We ran r²SCAN ΔSCF on r²SCAN+rVV10 geometries on a surface Ge atom (bonded to Si and 2 Ge, and to Mo of the adsorbate; 0.5 Å below the adsorbate-free surface's top heavy atom) beside reacted Mo(CO)6 (split into C5MoO5 (on Ge and Si) and CO (on Si)) on bare Si0.5Ge0.5(100) slab with surface dimers buckled in a p(2 × 2) pattern (surface coverage 0.82 nm⁻²) (remark: its lab check passed, but had no case like this; one random arrangement of the alloy; a 3p hole stands in for the 3d one; other products may be lower) and found that its E_B(Ge 3d5/2) (adsorbate-free surface E_vac = 0, calibrated to one experimental line) is 33.95 eV, its XPS chemical shift of Ge 3d5/2 from the substrate component is 0.03 eV, its initial-state Ge 3d5/2 chemical shift referenced to the substrate signal is 0.17 eV and its final-state (screening) contribution to the Ge 3d5/2 binding energy shift from the substrate line is -0.14 eV.